{"formula": "Ti6O7", "sg": "No. 12", "case": "Se_O (site 3 of 4), substitution level 1/14", "xc": "r²SCAN", "ΔE_sub [eV]": 5.1}
{"formula": "TaMo7N8", "sg": "No. 8", "case": "O_N (site 5 of 6), substitution level 1/16", "xc": "GGA-PBEsol", "ΔE_sub [eV]": -1.1}
{"formula": "ScTiSi", "sg": "P4/nmm", "case": "V substituting for Ti, 1 in 8", "xc": "SevenNet-l3i5 (machine-learned potential)", "ΔE_sub [eV]": 0.1}
{"formula": "Rh7Ga", "sg": "Fm-3m", "case": "Cd substituting for Ga, 1 in 4", "xc": "TM", "remark": "doubtful: it includes the strain energy of another functional's geometry", "ΔE_sub [eV]": 1.6}
{"formula": "MgMoN2", "sg": "P63/mmc", "case": "Sn substituting for Mg, 1 in 8", "xc": "PET-OMAD-S+D3(BJ) (machine-learned potential)", "ΔE_sub [eV]": 4.4}
{"formula": "SrMg6Ga2", "sg": "P4/mmm", "case": "Al substituting for Mg (site 1 of 3), 1 in 24", "xc": "vdW-DF-cx", "remark": "doubtful: it includes the strain energy of another functional's geometry", "ΔE_sub [eV]": 0.0}
{"formula": "CaIn5O8", "sg": "No. 216", "case": "Pb_In (4-fold site), substitution level 1/20", "xc": "r²SCAN", "remark": "doubtful", "ΔE_sub [eV]": 0.1}
{"formula": "MnFeCo2", "sg": "P4/mmm", "case": "Ru substituting for Fe, 1 in 8", "xc": "r²SCAN", "ΔE_sub [eV]": 0.5}